{"compound": "AuBa2O2Br", "space_group": "No. 166", "method": "BLYP", "minimum optical phonon frequency ω_min at the Γ point (imaginary modes negative) [cm⁻¹]": 38.00, "mean electronic dielectric constant ε∞": 3.563, "static refractive index n(0) averaged over directions": 1.888, "birefringence (ne − no)": 0.043}
{"compound": "NbAl2LiO6", "space_group": "No. 146", "method": "GGA-PBEsol", "minimum optical phonon frequency ω_min at the Γ point (imaginary modes negative) [cm⁻¹]": 223.8, "mean electronic dielectric constant ε∞": 4.208, "static refractive index n(0) averaged over directions": 2.051, "birefringence (ne − no)": -0.100}
{"compound": "ZrScN2", "space_group": "No. 123", "method": "HSE", "minimum optical phonon frequency ω_min at the Γ point (imaginary modes negative) [cm⁻¹]": 251.9}
{"compound": "ZnN6", "space_group": "No. 5", "system": "+2% uniaxial strain along [100]", "method": "r²SCAN", "minimum optical phonon frequency ω_min at the Γ point (imaginary modes negative) [cm⁻¹]": 58.11, "mean electronic dielectric constant ε∞": 2.922, "static refractive index n(0) averaged over directions": 1.710}
{"compound": "AuNaH2", "space_group": "No. 166", "method": "DFT-LDA", "remark": "doubtful: it relaxed to a cell whose proportions differ from the given one's by over 8%", "minimum optical phonon frequency ω_min at the Γ point (imaginary modes negative) [cm⁻¹]": 164.4}
{"compound": "Cu4NbMg", "space_group": "No. 216", "method": "r²SCAN", "minimum optical phonon frequency ω_min at the Γ point (imaginary modes negative) [cm⁻¹]": 98.31}
{"compound": "graphite (C)", "space_group": "No. 194", "system": "+2% uniaxial strain along [1-100], other dimensions held", "method": "rVV10", "minimum optical phonon frequency ω_min at the Γ point (imaginary modes negative) [cm⁻¹]": 53.04}
{"compound": "InRh2Mg", "space_group": "No. 225", "method": "CHGNet 0.3.0 (machine-learned potential)", "minimum optical phonon frequency ω_min at the Γ point (imaginary modes negative) [cm⁻¹]": 70.37}
{"compound": "PtCaAs2O8", "space_group": "No. 12", "system": "+1% biaxial strain in the (001) plane", "method": "GGA-PBEsol", "minimum optical phonon frequency ω_min at the Γ point (imaginary modes negative) [cm⁻¹]": 67.41, "mean electronic dielectric constant ε∞": 4.316, "static refractive index n(0) averaged over directions": 2.078}
{"compound": "hexagonal ZnTe", "space_group": "No. 186", "method": "MACE-MPA-0 (machine-learned potential)", "minimum optical phonon frequency ω_min at the Γ point (imaginary modes negative) [cm⁻¹]": 42.14}
{"compound": "Ag3Sn4", "space_group": "R-3m", "method": "GGA-PBEsol", "minimum optical phonon frequency ω_min at the Γ point (imaginary modes negative) [cm⁻¹]": 44.78}
{"compound": "SnNiF6", "space_group": "No. 148", "system": "-3% uniaxial strain along [0001], other dimensions held", "method": "HSE", "minimum optical phonon frequency ω_min at the Γ point (imaginary modes negative) [cm⁻¹]": 108.5}
{"compound": "GaPSSe3", "space_group": "No. 1", "method": "r²SCAN", "minimum optical phonon frequency ω_min at the Γ point (imaginary modes negative) [cm⁻¹]": 60.27, "mean electronic dielectric constant ε∞": 6.064, "static refractive index n(0) averaged over directions": 2.463}
{"compound": "In6N3PAs2", "space_group": "No. 157", "system": "at 4 GPa", "method": "PET-MAD-S 1.6 (machine-learned potential)", "minimum optical phonon frequency ω_min at the Γ point (imaginary modes negative) [cm⁻¹]": 62.09}
{"compound": "Pd4TaW", "space_group": "No. 123", "method": "PET-OMAD-S (machine-learned potential)", "minimum optical phonon frequency ω_min at the Γ point (imaginary modes negative) [cm⁻¹]": 57.91}
{"compound": "D022 VNi3", "space_group": "I4/mmm", "system": "+0.8% uniaxial strain along [001]", "method": "MEAM (force field)", "minimum optical phonon frequency ω_min at the Γ point (imaginary modes negative) [cm⁻¹]": 104.9}
{"compound": "Zn3CdSe4", "space_group": "No. 156", "method": "GGA-PBEsol", "minimum optical phonon frequency ω_min at the Γ point (imaginary modes negative) [cm⁻¹]": 33.45, "direction-averaged lattice contribution to the thermal conductivity at 300 K [W/(m K)]": 6.203, "in-plane (⊥ c) lattice thermal conductivity at 300 K [W/(m K)]": 6.813, "κL,c(300 K) [W/(m K)]": 4.981, "mean phonon thermal conductivity κph at 300 K, excluding phonon-isotope scattering [W/(m K)]": 6.396}
{"compound": "Ni3Ti5", "space_group": "No. 123", "method": "GGA-PBEsol", "minimum optical phonon frequency ω_min at the Γ point (imaginary modes negative) [cm⁻¹]": 80.66}
{"compound": "ZnNaCs2F6", "space_group": "No. 225", "method": "HSE", "minimum optical phonon frequency ω_min at the Γ point (imaginary modes negative) [cm⁻¹]": -243.9}
{"compound": "TcKRb2O4", "space_group": "No. 82", "method": "r2SCAN+D3(BJ)", "minimum optical phonon frequency ω_min at the Γ point (imaginary modes negative) [cm⁻¹]": 58.30, "mean electronic dielectric constant ε∞": 3.110, "static refractive index n(0) averaged over directions": 1.764}
{"compound": "AlB3N4", "space_group": "No. 115", "system": "+1.5% uniaxial strain along [110]", "method": "GGA-PBEsol", "minimum optical phonon frequency ω_min at the Γ point (imaginary modes negative) [cm⁻¹]": 274.9, "direction-averaged lattice contribution to the thermal conductivity at 300 K [W/(m K)]": 220.2, "in-plane (⊥ c) lattice thermal conductivity at 300 K [W/(m K)]": 259.4, "κL,c(300 K) [W/(m K)]": 141.8, "mean phonon thermal conductivity κph at 300 K, excluding phonon-isotope scattering [W/(m K)]": 244.1}
{"compound": "Pt5Co", "space_group": "No. 189", "method": "SevenNet-0 (machine-learned potential)", "minimum optical phonon frequency ω_min at the Γ point (imaginary modes negative) [cm⁻¹]": 57.16}
{"compound": "GaIn2P3", "space_group": "No. 146", "method": "r²SCAN", "minimum optical phonon frequency ω_min at the Γ point (imaginary modes negative) [cm⁻¹]": 60.13}
{"compound": "Au2YCaGe2", "space_group": "No. 164", "method": "HSE", "minimum optical phonon frequency ω_min at the Γ point (imaginary modes negative) [cm⁻¹]": -43.90}